First-principles data

- bare amorphous Al2O3, surface Al atom (bonded to 3 O, and to O of the adsorbate; 0.1 Å below the adsorbate-free surface's top heavy atom) beside reacted acetic acid (split into C2H3O2 (on Al) and H (on O)), coverage 0.90 per nm²: HSE06 ΔSCF on r²SCAN+rVV10 geometries (remark: one small patch, and a learned potential made the glass; other products may be lower) Al 2p3/2 binding energy shift relative to the substrate peak -0.17 eV
- α-cristobalite SiO2(101) with 4.9 Cl per nm², recoil ejection of Si from the surface, kick along the outward normal to the Si atom, which has 4 Si-O bonds to the surface and lies 3.37 Å below the highest atom, 1.63 nm² cell at 0 K, one trajectory after a recoil of 28.59 eV, the departing fragment being the kicked atoms with any ligands that hung on them, less any that have broken away: r²SCAN molecular dynamics magnetization inside the outgoing fragment's atomic spheres at 40.45 fs 0.03 Bohr magnetons, magnetization inside the outgoing fragment's atomic spheres at 49.3 fs 0.00 Bohr magnetons, magnetization inside the outgoing fragment's atomic spheres at 61.23 fs 0.00 Bohr magnetons, magnetization inside the outgoing fragment's atomic spheres at 76.14 fs 0.00 Bohr magnetons, magnetization inside the outgoing fragment's atomic spheres at 101 fs 0.00 Bohr magnetons, magnetization inside the outgoing fragment's atomic spheres at 132.15 fs 0.13 Bohr magnetons
- surface reaction H₂O₂(ads) → 2 OH(ads) on Rh(111) with CO preadsorbed at a coverage of 9.9 nm⁻², lateral cell area: 1.01 nm²: RPBE//rev-vdW-DF2 reverse activation barrier from the separately adsorbed products 2.13 eV
- (101̄0)-oriented LaCl₃ surface, reaction La* + 3 Cl* + NH3(g) → La vacancy + LaCl2(NH2)(g) + HCl(g) at a top La atom (originally bonded to 8 Cl), A = 1.96 nm² per surface cell: HSE06-D3(BJ)//r²SCAN+rVV10 (remark: r2SCAN+rVV10 missed its lab check on which materials etch) net reaction energy per atom removed 6.46 eV
- gas-phase dissociative electron attachment e⁻ + IrCp(CO)(NCMe) → IrCp(CO)⁻ + MeCN, NCMe: acetonitrile: B2GP-PLYP-D3(BJ)//ωB97X-D3(BJ) (remark: not checked against measurements) thermochemical reaction threshold ΔE(0 K) 0.21 eV
- V_O–S complex near the a-SiO₂/a-InGaZnO₄ interface, 6.4 Å deep in a-InGaZnO₄, measured from interface 1: HISS (remark: one site in one model; a nearby site is lower; a lower state of another sort isn't counted; a lower structure may be missing; the passivant doesn't stay bonded at the defect; includes a wider rearrangement of the stack; an unsure charge correction; not checked against measurements) energy gain on capture of a free S atom (positive if bound), Fermi level at the a-InGaZnO₄ valence band maximum 12.99 eV, sulfur binding energy (positive when bound, relative to the free atom) for a midgap Fermi level in amorphous InGaZnO₄ 5.88 eV
- monoclinic β-Ga₂O₃ (C2/m) with 8.33% of the Ga atoms replaced by V (3.2×10²¹ cm⁻³), neutral impurity under periodic boundary conditions, site surrounded by 6 O, cell held at the undoped r2SCAN lattice, without spin-orbit coupling: LAK on r²SCAN geometries (remark: not checked against measurements; other states lie between the host-like edges) calculated E_LUMO − E_HOMO of the doped cell over the sampled k-points 1.164 eV
- germanium (100)-(2×1) whose dimers each hold one SH and one hydrogen, with all SH on the same side of the row, etch step (*Ge)2(*GeH)Ge(SH) + HF(g) + HF(g) → (*Ge)2GeF(SH) + *GeH2 + HF(g) (HF breaking the Ge-Ge dimer bond, with a second HF as the proton's relay), the site Ge atom begins bonded to S at 2.26 Å and to Ge at 2.45, 2.46, 2.50 Å, 1.28 nm² lateral cell: transition-state theory on HSE06-D3(BJ)//r²SCAN+rVV10 (remark: r2SCAN+rVV10 missed its lab check on barriers; the relay never takes the proton) log10 k (k in s⁻¹) at 25 °C, starting from the adsorbed state -14.9, log10 k (k in s⁻¹) at 250 °C, starting from the adsorbed state -2.7, log10 k (k in s⁻¹) at 600 °C, starting from the adsorbed state 3.7
- tantalum(III) nitride in P6̄m2, Sb diffusion via vacancies, on the N sublattice, in a pair with one N vacancy: r²SCAN (remark: a structure wasn't relaxed in its final electronic state) Q_Bader(Sb), lowest-energy state -0.80 e, magnetic moment of the antimony atom in the minimum-energy configuration 0 Bohr magnetons, ground-state relaxation volume 21.9 Å³, shortest Sb-Ta distance in the lowest-energy state 2.44 Å, shortest Sb-N distance in the lowest-energy state 3.00 Å
- SiBr₂Cl₂ on the Si-terminated ZrSi₂(021) surface (axes c < a < b): rev-vdW-DF2 ΔZPE of adsorption 0.02 eV, net Bader charge of the adsorbate -0.06 e, ΔΦ (after minus before adsorption) at one adsorbate per 0.92 nm² -0.30 eV, largest harmonic frequency of the adsorbed species 580 1/cm
- rhombohedral lanthanum aluminium oxide in R3̄c, Cl interstitial defect (Clᵢ): HSE (remark: a lower state may be missing; the guest may have taken a host atom's site; this method missed its lab check) lowest stable charge state -1 e
- bixbyite yttrium sesquioxide, Hf-H pair (Hf(Y)–Hᵢ), charge +1, spin 1/2, on the Y site with 6 O at a mean 2.28 Å, about C1 symmetry, nucleus: O with 4 Y at 2.24 to 2.33 Å and 1 H at 2.52 Å, 2.52 Å from the atom with the most spin: PBEsol on HSE06 geometries (remark: this charge is never the stable one) ¹⁷O hyperfine coupling (Axx + Ayy + Azz)/3 -9.77 MHz, electron–nuclear dipolar coupling constant T for ¹⁷O (A∥ = A_iso + 2T) -9.27 MHz, ¹⁷O quadrupole coupling constant -1.11 MHz, net spin within the atom's Voronoi cell 0.058 electrons
- hexagonal lanthanum sesquioxide in P3̄m1, diffusion of interstitial Co, path: the lowest for long-range travel within one plane, charge +1: r²SCAN (remark: the supercell may bias an open shell's anisotropy; not checked against measurements) lowest principal value of the elastic dipole difference, saddle point minus orientation-averaged ground state (positive = expansive) 6.2 eV, intermediate principal value of the saddle-point elastic dipole tensor relative to the orientation-averaged ground state (positive = expansive) 8.7 eV, max. principal value of the migration dipole tensor, transition state minus orientational average of the ground state (> 0 for expansion) 15.3 eV
- (100) surface of Si₀.₅Ge₀.₅ in the 2×1 reconstruction with one F at each end of every dimer, etch step F2(g) → F (on a further Ge and a further Ge) + F (on the site's neighbour Ge), with the surface's Ge-Ge parted (the first reaction of F2 near the Si-Ge back bond of (*Ge)(*GeF)(*Si)SiF), near the site: one Ge that starts bonded to Si at 2.39, Ge at 2.44, Ge at 2.44 and Ge at 2.45 Å, 1.22 nm² cell: transition-state theory on rev-vdW-DF2//r²SCAN+rVV10 (remark: r2SCAN+rVV10 missed its lab check on barriers; another bond may react more easily; one random arrangement of the alloy) log10 of the forward rate per vacant site (s⁻¹) from the gas at a reactant partial pressure of 1 Torr and 600 °C 4.4
- tetragonal barium metatitanate, Pt interstitial defect (Ptᵢ): r²SCAN with HSE06 band edges (remark: the perfect host is probably unstable at 0 K; a lower state may be missing; a charge may not be stable) no-phonon line energy for electron trapping by the defect in charge state +3 2.67 eV, lattice relaxation energy for electron capture by the +3 charge state 0.89 eV, average phonon energy for electron capture in charge state +3 73 meV, lower bound to the Huang-Rhys S factor for electron capture at a centre in charge state +3 12.2, classical CC-diagram barrier to nonradiative electron trapping by a defect of charge +3 0.88 eV, PL FWHM (300 K, electron capture, initial charge +3) 0.64 eV
- tetragonal rutile tin(IV) oxide, Ni substitutional on Sn (NiSn), charge -1, spin 3/2, about D2h symmetry, nucleus: Sn with 6 O at 2.05 to 2.09 Å, 3.67 Å from the atom with the most spin, mean of 4 alike: r²SCAN on HSE06 geometries (remark: the ground state is unsure; the isotropic part lacks core polarization) a_iso(¹¹⁹Sn) -3.87 MHz, axial component b of the tin-119 hyperfine tensor (A∥ = A_iso + 2b) -1.31 MHz
- In₂O₃(111) (bixbyite, clean surface), Cl atom (in Cl4Ta; bonded to Ta, and to In of the surface; Cl-Ta 2.85 Å, Cl-surface In 2.52 Å) of reacted TaCl5 (split into Cl4Ta (on In and O) and Cl (on In)), at a coverage of 0.56/nm²: r²SCAN on r²SCAN+rVV10 geometries (remark: other products may be lower) ground-state q_Bader(Cl) -0.67 e, net Bader charge of the core-ionized chlorine atom, core-hole charge included 0.03 e, increase in the adsorbate's Bader electron population with the core hole (an overestimate of the charge transfer) 0.27
- zinc-blende ZnSe in F4̄3m, In-Li pair (InZn–LiZn), charge 0, atom: Li with 4 Se at 2.45 to 2.49 Å, part of the defect: HSE06 ΔSCF on r²SCAN geometries (remark: such values missed their lab check, which had only other elements) Li 1s core-level binding energy shift relative to substitutional Li on the Zn site in charge state -1 0.37 eV
- a-InGaZnO₄ model prepared by cooling at 3 K/ps, Zn atom (bonded to 4 O; 3.30 Å from the defect) at an O vacancy with one H 3.4 Å away (charge -1; as H on metal; the missing O was bonded to 2 Ga and 2 Zn; the metals nearest to the vacant site are Zn at 1.3 Å, Zn at 1.6 Å, Ga at 2.3 Å, In at 2.8 Å and Ga at 3.2 Å): r²SCAN (remark: such values missed their lab check; a learned potential made the glass; it may ionize in a larger cell; metals trap two of the electrons, and in HSE06 such forms are almost never as stable as charge +1) ⁶⁷Zn C_Q -14.3 MHz, quadrupolar asymmetry 0.68
- titanium carbosilicide in P6₃/mmc, La substitutional on Si (LaSi): r²SCAN Bader charge on La 0.32 e, local magnetic moment on La 0 Bohr magnetons, V_rel 13.7 Å³, closest La-Ti contact 2.81 Å, closest La-Si contact 3.10 Å, closest La-C contact 3.64 Å
- amorphous indium zinc oxide with an atomic In:Zn ratio of 1:1, Zn atom (bonded to 3 O; to 4 O without the defect; 2.35 Å from the defect) at an O vacancy (charge 0; the missing O was bonded to 1 In and 3 Zn; nearest metals In at 1.9 Å, Zn at 2.0 Å, Zn at 2.3 Å, Zn at 2.4 Å and In at 2.9 Å): LAK on r²SCAN geometries (remark: such values missed their lab check; a learned potential made the glass; it may ionize in a larger cell) ⁶⁷Zn C_Q 46.5 MHz
- gaseous BPhCl, name: chloro(phenyl)boron: ωB97M-V//ωB97X-D3(BJ) (remark: not checked against measurements) adiabatic ionisation potential (AIP) 6.20 eV
- gas-phase ion-pair formation e⁻ + Co(CO)(NO)(thf) → Co(NO)(thf)⁻ (as loosely held pieces) + CO⁺ + e⁻, thf: tetrahydrofuran: B2GP-PLYP-D3(BJ)//ωB97X-D3(BJ) (remark: not checked against measurements) thermochemical reaction threshold ΔE(0 K) 15.24 eV
- m-hafnium(IV) oxide, S-S pair (SO–SO), charge state +2, at the O site coordinated by 3 Hf at 2.04–2.14 Å: r²SCAN (remark: such values missed their lab check, which had only other elements; the frozen core may make Hf's shifts 10 to 20% too large) Hf 4f initial-state CLS (binding-energy scale, perfect-crystal reference) of one atom at a distance of 2.1 Å from the defect centre 0.38 eV, Hf 4f initial-state CLS (binding-energy scale, perfect-crystal reference) of one atom at a distance of 2.6 Å from the defect centre 0.69 eV, Hf 4f initial-state CLS (binding-energy scale, perfect-crystal reference) of one atom at a distance of 3.1 Å from the defect centre 0.33 eV, Hf 4f initial-state CLS (binding-energy scale, perfect-crystal reference) of one atom at a distance of 3.3 Å from the defect centre 0.69 eV, Hf 4f initial-state CLS (binding-energy scale, perfect-crystal reference) of one atom at a distance of 3.5 Å from the defect centre 0.61 eV
- GaSb (F-43m) with 6.25% of the Ga atoms replaced by C (1.1×10²¹ cm⁻³), periodic dopant array, charge state q = 0, cell fixed to the undoped r2SCAN+rVV10 lattice, no SOC: LAK on r²SCAN geometries (remark: not checked against measurements; its carriers are neither clearly free nor bound) doping-induced valence band edge shift (aligned at the host cores) -0.072 eV, valence-band-edge spectral weight after doping 92 %, percentage contribution of carbon to the valence band maximum (VBM) 1.3 %, valence band edge spin splitting (minority minus majority) 0.009 eV
- elementary step SiH₂* + * → SiH* + H* on Ir(100): rev-vdW-DF2 (remark: this method missed its lab check; no saddle was found on the path) ΔE_max of the proposed path vs. adsorbed reactant 0.00 eV
- amorphous In-Ga-Zn-O (In:Ga:Zn = 3:1:1), O atom (bonded to 3 In and 1 Zn; 3.00 Å from the defect) at an O vacancy (charge +2; the missing O was bonded to 3 In and 1 Zn; nearest metals In at 2.2 Å, In at 2.4 Å, Zn at 2.7 Å, In at 2.7 Å and Zn at 2.9 Å): HSE06 on r²SCAN geometries (remark: such values missed their lab check; a learned potential made the glass) C_Q(¹⁷O) 2.93 MHz
- polar Pca2₁ HfO₂ with cation-site fractions of 12.5% Y and 6.25% W, σ = 0, Hf₂₆Y₄W₂O₆₄ SQS (one configuration), monodomain, direction 1 = longest axis, direction 3 = +P defined from the fluorite structure: r²SCAN+rVV10 (remark: not checked against measurements) piezoelectric modulus d33 -2.7 pm/V, piezoelectric modulus d31 -4.6 pm/V, piezoelectric modulus d32 -1.9 pm/V, piezoelectric modulus d15 -3.6 pm/V, piezoelectric modulus d24 6.7 pm/V, d33,f of a substrate-clamped film along the c axis -4.52 pm/V
- Ga on Hf's site near the interface of amorphous HfO2 on amorphous In3GaZn2O8, 0.7 Å into the amorphous HfO2 from interface 2, at a site bonded to 8 O: HSE (remark: one site in one model; shallow levels aren't counted) equilibrium charge state for EF = E_VBM of a-In₃GaZn₂O₈ 0.00 e, thermodynamically stable charge state for EF at the a-In₃GaZn₂O₈ CBM -1 e
- reaction TiI4* → TiI3* + I* on Al-terminated γ-TiAl(110) precovered with 3.7 CH3CH(CH2)CH3 per nm², lateral cell area: 1.37 nm²: harmonic transition-state theory on optB88-vdW//rev-vdW-DF2 (remark: the same calculation in rev-vdW-DF2 missed its lab check on clean surfaces' barriers; the surface itself rearranges; the layer rearranges into a higher form than its reference, and a lower one may exist; may include a further rebuilding of the surface; may be too fast, as any rise to the separated fragments isn't counted; DFT didn't follow the whole path) log10 γ (reaction probability per gas-phase collision with the surface, no blocking by the layer, 300 °C) -11.2
- oxidative addition reaction Cu(acac)(g) + HCl(g) → CuH(acac)Cl(g), acac: acetylacetonate: ωB97X-D3(BJ) (remark: a species has a lower, rearranged form; a species is a high-lying triplet, not what would really form) Hirshfeld charge on Cu in the product 0.57 e
- amorphous Al₂O₃ sandwiched between Mo(110) electrodes with 6.2 additional O atoms/nm², Al atom (bonded to 4 O at 1.78 to 1.90 Å and 1 Mo at 3.14 Å; 2.2 Å from the defect's centre; 2.4 Å into the amorphous Al2O3 from the electrode's outer plane) at an O vacancy (1.2 Å outside the electrode's outer plane) in a stack: PBEsol ΔSCF on r²SCAN geometries (remark: atoms' shifts narrowly missed their lab check; one small model of the interface; the stack has a lower, rebuilt form; the frozen core made Al's shifts 12% off in test molecules) ΔEB(Al 2p) relative to the same atom in the defect-free system -0.29 eV, ΔEB^initial(Al 2p) vs. the same atom without the defect -0.03 eV, final-state contribution to the Al 2p core-level shift relative to the same atom without the defect -0.26 eV